First-principles data

Calculations on a C vacancy near the interface of nitrided SiO₂ on the polar faces of 4H-SiC (5.8 Å into the 4H-SiC from interface 2, the C face, (000-1), of 4H-SiC against nitrided SiO2, at a site bonded to 4 Si) with r2SCAN (remark: one site in one model; a metastable level in HSE06; the same calculation in HSE06 missed its lab check) yield a Fermi level above the 4H-SiC VBM at which charge states 0 and -1 have equal formation energy of 2.32 eV and a Fermi level above the 4H-SiC VBM at which charge states -1 and -2 have equal formation energy of 2.36 eV.

Calculations on a Si vacancy near the interface of Al2O3 on 4H-SiC(0001) (5.9 Å into the 4H-SiC from interface 1, the Si face, (0001), of 4H-SiC against Al2O3, at a site bonded to 4 C) with HSE06 (remark: one site in one model; one charge is only metastable; this method missed its lab check) yield a Fermi level above the 4H-SiC VBM at which charge states -3 and -4 have equal formation energy of 3.16 eV, an E_C − ε(-3/-4) of 4H-SiC of -0.03 eV, an E(-3/-4) − E_V, with E_V of amorphous Al₂O₃ of 4.66 eV and a CTL (-3/-4) depth below the a-Al₂O₃ CBM of 0.78 eV.